Compound	Symmetry	Theory	Result
monoclinic VFe4Ir	C2/m	r2SCAN	elastic stiffness C46 2.6 GPa
orthorhombic V3MoMn4	Pmmm	r2SCAN	V 3d electron count per atom (filled states) 3.9; occupied V 3d band center relative to the Fermi level -1.89 eV; Mo 4d electron count per atom (filled states) 5.4; occupied Mo 4d band center relative to the Fermi level -2.78 eV; Mn 3d electron count per atom (filled states) 5.8; occupied Mn 3d band center relative to the Fermi level -2.50 eV
Y5ScZn6	Cmmm	r2SCAN	plasma frequency 3.67 eV; rms electron group velocity at EF 3.57 ×10⁵ m/s; ρ·λ 14.2 ×10⁻¹⁶ Ω m²; minimum plasma frequency 3.35 eV; highest plasma frequency ωp in any direction 3.92 eV; product of bulk resistivity and mean free path (ρ0λ) along the optimal axis 13.1 ×10⁻¹⁶ Ω m²
trigonal PdCu4Ga	P-3m1	r2SCAN	Ga 4p electron count per atom (filled states) 2.8; occupied Ga 4p band center relative to the Fermi level -3.95 eV
Rh2PdSi	P4/mmm	r2SCAN	Rh 4d electron count per atom (filled states) 8.4; occupied Rh 4d band center relative to the Fermi level -3.04 eV; Pd 4d electron count per atom (filled states) 9.3; occupied Pd 4d band center relative to the Fermi level -2.49 eV; Si 3p electron count per atom (filled states) 2.5; occupied Si 3p band center relative to the Fermi level -5.38 eV
rhombohedral Ba2IrGa2	R-3m	r²SCAN+rVV10	average volume per atom 31.0 Å^3/atom
tetragonal Ba3Zr2Se7	I4/mmm	r²SCAN+rVV10	Ba 5p electron count per atom (filled states) 6.0; centre of gravity of the occupied Ba 5p states with respect to the top of the valence band -13.12 eV; Zr 4d electron count per atom (filled states) 2.8; Se 4p electron count per atom (filled states) 5.0; centre of gravity of the occupied Se 4p states with respect to the top of the valence band -2.19 eV
SrAg2ZrCl8	P-1	r²SCAN+rVV10	electric field gradient Vzz at Zr 5.63 ×10²¹ V/m²; zirconium electric field gradient (EFG) asymmetry parameter 0.58; magnitude of e²qQ/h at the Zr site 24.0 MHz; Zr NQR frequency ν_NQR (highest line) 6.79 MHz
orthorhombic Sr2Cu5Al5	Pmmm	r2SCAN	shortest Cu–Cu bond length 2.56 Å; Cu–Al nearest-neighbor distance 2.58 Å; Sr–Cu nearest-neighbor distance 3.11 Å
cubic Sr2ZrNbO6	Fm-3m	r2SCAN	Zr 4d electron count per atom (filled states) 2.0; occupied Zr 4d band center relative to the Fermi level -6.30 eV; Nb 4d electron count per atom (filled states) 2.8; occupied Nb 4d band center relative to the Fermi level -6.27 eV; O 2p electron count per atom (filled states) 5.0; occupied O 2p band center relative to the Fermi level -5.95 eV
monoclinic C12H8O4	C2/c	r²SCAN+rVV10	average Bader volume of C 9.5 Å3; average Bader volume of H 5.1 Å3; average Bader volume of O 15.6 Å3
orthorhombic Sr3Al2As4	Pnnm	r²SCAN + spin-orbit coupling	valence-band spin splitting 0.00 meV; valence-band linear Rashba/Dresselhaus spin-splitting coefficient 0.00 eV Å; spin-splitting energy ΔE (CB) 0.00 meV; SOC-induced spin-splitting parameter α (conduction band) 0.00 eV Å